{"formula": "thallium titanium oxide Tl2Ti4O9", "sg": "C2/m", "xc": "Meep, on r²SCAN with the gap of HSE06", "metalens zone efficiency at 365 nm [%]": 85.5}
{"formula": "orthorhombic MgSiO3 perovskite", "xc": "Meep, on r²SCAN with the gap of HSE06", "metalens zone efficiency at 365 nm [%]": 33.3}
{"formula": "InAl2N3", "sg": "Cmc21", "xc": "Meep, on r²SCAN with the gap of HSE06", "metalens zone efficiency at 365 nm [%]": 80.5}
{"formula": "magnesium beryllium arsenide MgBe2As2", "sg": "P-3m1", "case": "gap: G0W0, wavelength: 365, pitch: 164, height: 292", "xc": "Meep, on r²SCAN with the gap of G0W0@r²SCAN", "metalens zone efficiency at 365 nm [%]": 78.1}
{"formula": "scandium titanium oxide Sc2Ti2O7", "sg": "C2/m", "xc": "Meep, on r²SCAN with the gap of HSE06", "metalens zone efficiency at 365 nm [%]": 64.5}
{"formula": "α-Sr3P2O8", "sg": "R-3m", "xc": "Meep, on r²SCAN with the gap of HSE06", "metalens zone efficiency at 365 nm [%]": 31.1}
{"formula": "SbSiTe3", "sg": "R-3", "xc": "Meep, on r²SCAN with the gap of HSE06", "metalens zone efficiency at 365 nm [%]": 16.3}